| crystal | case | method | remark | lowest principal value of the elastic dipole difference, saddle point minus orientation-averaged ground state (positive = expansive) [eV] | second-largest eigenvalue of the migration dipole tensor P<sub>sad</sub> − ⟨P<sub>gs</sub>⟩, ground state averaged over its orientations, positive sign for dilation [eV] | ΔP<sub>max</sub>, largest principal elastic dipole of the transition state after subtracting the orientation-averaged ground-state dipole (positive for dilatation of the crystal) [eV] |
|---|---|---|---|---|---|---|
| α-quartz germanium dioxide | vanadium diffusing interstitially, path: the lowest for long-range travel along one line, charge +2 | r²SCAN | a rival form or path lies close; the supercell may bias an open shell's anisotropy; not checked against measurements | -4.1 | -0.4 | 2.6 |
| fcc nickel | diffusion of the Zn<sub>Ni</sub>-v<sub>Ni</sub> complex, path: the lowest for long-range travel | RPBE | this method missed its lab check | -1.1 | 0.0 | 7.3 |